Calculated properties

| Compound | System | Functional | Remark | Result |
|---|---|---|---|---|
| c-[C(CH2CH3)CH2CH2CH2CH] adsorbed on Ni2Al3(10-11) with Al termination | - | optB88-vdW//rev-vdW-DF2 | the same calculation in rev-vdW-DF2 missed its lab check | binding energy to the surface (negative if bound) -1.67 eV; reaction energy of formation from gaseous CH4 and gaseous H2 4.21 eV |
| AsH3(ads) on bare β-phase Si3N4(0001) | molecularly adsorbed at 0.67 per nm² | RPBE-D3//r²SCAN+rVV10 | not checked against measurements; the surface is metastable, as it has a lower form; at best metastable, as a reacted form is lower in r2SCAN+rVV10 | ΔE_ads (negative means binding) -1.36 eV |
| Si-terminated hexagonal MoSi2(10-11) with adsorbed CH2CHCHCH2 | - | rev-vdW-DF2 | this method missed its lab check | binding energy to the surface (negative if bound) -1.56 eV; reaction energy of formation from gaseous CH4 and gaseous H2 3.21 eV |
| IrCl(CO)3 on Ir(111) with 5.8 preadsorbed CH3 per nm² | cell cross-section 1.03 nm^2 | r²SCAN+rVV10//rev-vdW-DF2 | the same calculation in rev-vdW-DF2 missed its lab check on clean surfaces; an adsorbed state may be short-lived | binding energy to the surface (negative if bound) -2.93 eV |
| atomic Br adsorbed on Si-terminated Mo3Si(110) precovered with 7.4 Br per nm² | 1.35 nm² cell | optB88-vdW//rev-vdW-DF2 | the same calculation in rev-vdW-DF2 missed its lab check on clean surfaces | binding energy to the surface (negative if bound) -1.81 eV; shift in adsorption energy vs. the clean surface (positive if weaker) 1.12 eV |
| Si2Cl6 adsorbed on fluorinated anatase TiO2(101), with 5.2 terminal F and 5.2 bridging F per nm² | coverage 0.86 per nm², intact | RPBE-D3//r²SCAN+rVV10 | not checked against measurements | ΔE_ads (negative means binding) -0.45 eV |
| acetylacetone (enol) adsorbed on Si(111), with one F on each top Si atom | coverage 0.87 per nm², intact | ωB97M-V//r²SCAN+rVV10 | not checked against measurements; an idealized termination | ΔE_ads (negative means binding) -0.39 eV |
| C2H4 adsorbed on Si0.5Ge0.5(100) with OH on the Si and H on the Ge of each dimer, on alternate sides of the row | molecularly adsorbed at 0.82 per nm² | rev-vdW-DF2//r²SCAN+rVV10 | not checked against measurements; one random arrangement of the alloy; at best metastable, as a reacted form is lower in r2SCAN+rVV10 | ΔE_ads (negative means binding) -0.31 eV |
| CH3* on Rh(211) at a CH3 precoverage of 7.5 nm⁻² | cell cross-section 1.07 nm^2 | r²SCAN+rVV10//rev-vdW-DF2 | the same calculation in rev-vdW-DF2 missed its lab check on clean surfaces; the slab's lower magnetic state isn't used | binding energy to the surface (negative if bound) -1.25 eV; shift in adsorption energy vs. the clean surface (positive if weaker) 1.15 eV |
| CH3OH adsorbed on Mo(321) precovered with 2.7 CH2CHCH2 per nm² | 1.11 nm² cell | optB88-vdW//rev-vdW-DF2 | the same calculation in rev-vdW-DF2 missed its lab check on clean surfaces | binding energy to the surface (negative if bound) -0.77 eV; shift in adsorption energy vs. the clean surface (positive if weaker) 0.27 eV |
| GaMe3 adsorbed on α-cristobalite SiO2(101) with 4.9 Cl per nm² | molecularly adsorbed at 0.61 per nm² | r²SCAN+rVV10 | not checked against measurements; at best metastable, as a reacted form is lower in r2SCAN+rVV10 | ΔE_ads (negative means binding) -0.39 eV |
| CH3CHNCH3 adsorbed on the Al-terminated NiAl(100) surface | - | r²SCAN+rVV10//rev-vdW-DF2 | the same calculation in rev-vdW-DF2 missed its lab check | binding energy to the surface (negative if bound) -2.66 eV; formation energy (gas-phase references: CH4, NH3, H2) 1.25 eV |